First-principles data

With r2SCAN+rVV10, we obtain for the etch step (*Si)2SiF2 + HF(g) + H2O(g) → (*Si)SiF3 + *SiH + H2O(g) (HF breaking the Si-Si back bond, with H2O as the proton's relay; once the site has reacted with 1 HF) on H-terminated Si0.5Ge0.5(100)-(2×1) with one H per dimer atom (scission of the 2.35 Å bond at the Si center initially coordinated by F (1.60 Å), F (1.61 Å), Si (2.34 Å) and Si (2.35 Å), 1.22 nm² cell) (remark: one random arrangement of the alloy) a product Si-F bond length (new bond) of 1.59 angstrom and a product Si-H bond length (new bond) of 1.49 angstrom.
With r2SCAN+rVV10, we obtain for the etch step (*O)3SiF + HF(g) + HF(g) → (*O)2SiF2 + *OH + HF(g) (HF breaking the Si-O back bond, with a second HF as the proton's relay) on α-cristobalite SiO2(101) with 4.9 single silanols per nm² (1.63 nm² cell) a Si-F distance of the newly formed bond in the product of 1.58 angstrom and an O-H distance of the newly formed bond in the product of 0.96 angstrom.
With r2SCAN+rVV10, we obtain for the etch step (*Si)2(*SiH)SiH + F2(g) → (*Si)2(*SiH)SiF + HF(g) (F2 replacing H) on Si(100)-(2×1), with one H on each dimer atom (1.18 nm² cell) a Si-F distance of the newly formed bond in the product of 1.61 angstrom.
With r2SCAN+rVV10, we obtain for the etch step (*N)3Si(NH2) + HF(g) + HF(g) → (*N)2SiF(NH2) + *NH + HF(g) (HF breaking the Si-N back bond, with a second HF as the proton's relay) on β-Si3N4(10-10) with a mixed termination of 4.5 NH2 nm⁻² and 4.5 NH nm⁻² (cell area 1.32 nm²) a product Si-F bond length (new bond) of 1.61 angstrom and a product N-H bond length (new bond) of 1.02 angstrom.